Computed values

* reaction C2H5Br(g) + e⁻ → CH3CHBr⁺(g) + H(g) + 2e⁻, parent molecule: bromoethane: B2GP-PLYP-D3(BJ)//ωB97X-D3(BJ) (remark: this method's mean absolute error is over its lab check's limit) thermodynamic threshold (T = 0 K) 11.83 eV
* gas-phase electron-impact dissociative ionization ReOCl2 + e⁻ → O⁺ + ReCl2 + 2e⁻: ωB97M-V//ωB97X-D3(BJ) (remark: not checked against measurements) thermodynamic threshold (T = 0 K) 20.23 eV
* the gas-phase dissociative electron attachment e⁻ + TiI4 → TiI3 + I⁻: r2SCAN-D4//ωB97X-D3(BJ) (remark: not checked against measurements) thermodynamic threshold (T = 0 K) -0.31 eV
* the gas-phase dissociative electron attachment e⁻ + Pb(OH)3 → Pb(OH)2⁻ + OH: B2GP-PLYP-D3(BJ)//ωB97X-D3(BJ) (remark: not checked against measurements) thermodynamic threshold (T = 0 K) 0.11 eV
* the gas-phase dissociative electron attachment e⁻ + SiFCl → SiF⁻ + Cl: CCSD(T)//ωB97X-D3(BJ) (remark: not checked against measurements) thermodynamic threshold (T = 0 K) 3.79 eV
* gas-phase ion-pair formation e⁻ + RhCp(NMe3) → RhCp⁻ + NMe3⁺ + e⁻: r2SCAN-D4//ωB97X-D3(BJ) (remark: not checked against measurements) thermodynamic threshold (T = 0 K) 7.98 eV
* Sn(NH2)2 + Cl⁻ channel of DEA to gaseous SnCl(NH2)2: PBE0-D3(BJ)//ωB97X-D3(BJ) (remark: not checked against measurements) thermodynamic threshold (T = 0 K) -1.34 eV
* gas-phase dissociative ionization e⁻ + GaCl2(OPh) → GaCl2⁺ + OPh + 2 e⁻: PBE0-D3(BJ)//ωB97X-D3(BJ) (remark: not checked against measurements) thermodynamic threshold (T = 0 K) 10.93 eV
* SiBrI + F⁻ channel of DEA to gaseous SiFBrI: ωB97M-V//ωB97X-D3(BJ) (remark: not checked against measurements) thermodynamic threshold (T = 0 K) 1.22 eV
* gas-phase DI process e⁻ + Ir(CO)(PF3) → 2e⁻ + Ir(CO)⁺ + PF3: r2SCAN-D4//ωB97X-D3(BJ) (remark: not checked against measurements) thermodynamic threshold (T = 0 K) 10.68 eV
* the gas-phase dissociative electron attachment e⁻ + PMe2 → PMe + CH3⁻: B2GP-PLYP-D3(BJ)//ωB97X-D3(BJ) (remark: not checked against measurements) thermodynamic threshold (T = 0 K) 2.86 eV
* gas-phase ion-pair formation e⁻ + PHEt → PH⁻ + C2H5⁺ + e⁻: CCSD(T)//ωB97X-D3(BJ) (remark: not checked against measurements) thermodynamic threshold (T = 0 K) 9.83 eV
* gas-phase dissociative ionization e⁻ + dmp → (CH3)2NCH2CH2CH⁺ (rearranged) + H + 2 e⁻, parent molecule: 3-dimethylaminopropyl radical: r2SCAN-D4//ωB97X-D3(BJ) (remark: not checked against measurements) thermodynamic threshold (T = 0 K) 8.98 eV
* gas-phase dissociative electron attachment e⁻ + ZnCl(hfac) → ZnCl⁻ + hfac, hfac: hexafluoroacetylacetonato: ωB97M-V//ωB97X-D3(BJ) (remark: not checked against measurements) thermodynamic threshold (T = 0 K) 2.09 eV
* gas-phase ion-pair formation e⁻ + Ta(OMe)5 → Ta(OMe)4⁺ + OCH3⁻ + e⁻: ωB97M-V//ωB97X-D3(BJ) (remark: not checked against measurements) thermodynamic threshold (T = 0 K) 7.43 eV
* reaction TiHCl(g) + e⁻ → TiH⁺(g) + Cl(g) + 2e⁻: B2GP-PLYP-D3(BJ)//ωB97X-D3(BJ) (remark: not checked against measurements) thermodynamic threshold (T = 0 K) 11.45 eV
* gas-phase dissociative ionization e⁻ + BMe2Cl → BMe2 + Cl⁺ + 2 e⁻: r2SCAN-D4//ωB97X-D3(BJ) (remark: not checked against measurements) thermodynamic threshold (T = 0 K) 18.25 eV
* gas-phase dissociative ionization e⁻ + NiCl2(NHMe2) → NiCl(NHMe2) + Cl⁺ + 2 e⁻: PBE0-D3(BJ)//ωB97X-D3(BJ) (remark: not checked against measurements) thermodynamic threshold (T = 0 K) 16.46 eV
* gas-phase dissociative electron attachment e⁻ + HfCl3(OiPr) → HfCl3⁻ + OiPr: ωB97M-V//ωB97X-D3(BJ) (remark: not checked against measurements) thermodynamic threshold (T = 0 K) 4.12 eV
* gas-phase dissociative ionization e⁻ + c-C5HF7 → C5HF6 (SMILES F[C]1C(F)=CC(F)(F)C1(F)F) + F⁺ + 2 e⁻, parent molecule: 1,3,3,4,4,5,5-heptafluorocyclopentene: B2GP-PLYP-D3(BJ)//ωB97X-D3(BJ) (remark: this method's mean absolute error is over its lab check's limit) thermodynamic threshold (T = 0 K) 21.79 eV
* production of OH⁻ plus Rh(OH)2 by dissociative attachment of a free electron to vapor-phase Rh(OH)3: CCSD(T)//ωB97X-D3(BJ) (remark: not checked against measurements; some of this molecule's thresholds have a large triples correction) thermodynamic threshold (T = 0 K) 1.12 eV
* reaction BOBr(g) + e⁻ → BO⁺(g) + Br(g) + 2e⁻: B2GP-PLYP-D3(BJ)//ωB97X-D3(BJ) (remark: not checked against measurements) thermodynamic threshold (T = 0 K) 17.39 eV
* reaction C5F10O(g) + e⁻ → (CF3)2CFC(O)CF2⁺(g) + F(g) + 2e⁻, parent molecule: perfluoro(3-methyl-2-butanone): ωB97M-V//ωB97X-D3(BJ) thermodynamic threshold (T = 0 K) 14.05 eV
* the gas-phase dissociative ionization e⁻ + Co(EtCp)H → Co(EtCp) + H⁺ + 2 e⁻: PBE0-D3(BJ)//ωB97X-D3(BJ) (remark: not checked against measurements) thermodynamic threshold (T = 0 K) 16.64 eV